Computed values

formula & space group & system & functional & remark & defect formation enthalpy ΔH$_f$ [eV] \\
\hline
In$_8$TeS$_2$Se$_5$ & No. 156 & neutral missing selenium atom (V$_{\mathrm{Se}}$) (site 5 of 5), 48-atom simulation cell, with respect to the elemental phases & rVV10 & - & 2.10 \\
InBa$_3$Sb$_2$O$_9$ & No. 164 & neutral missing barium atom (V$_{\mathrm{Ba}}$) (site 1 of 2), 45-atom simulation cell, with respect to the elemental phases & HSE06 & doubtful: it includes the strain energy of another functional's geometry & 4.53 \\